First-principles data

We ran HSE06 on a Si-for-Ge substitution (site 2 of 3) in orthorhombic Y2AgNi3Ge4 in C222 (1-in-12 replacement) and found that its D(E) averaged from about 0.4 eV below to about 0.4 eV above EF is 0.325 states/eV per atom.

When the neutral Zn vacancy (site 2 of 4) in orthorhombic IrCoZn6 in Pmm2 (supercell of 32 atoms) is calculated with rev-vdW-DF2, the D(E) averaged from about 0.4 eV below to about 0.4 eV above EF is 0.431 states/eV per atom.